Q: What does r2SCAN+U+rVV10 give for CaMn3Br8 (R-3m, rhombohedral)?
A: The VB1–VB2 splitting in the spin channel of the VBM is 0.00 eV.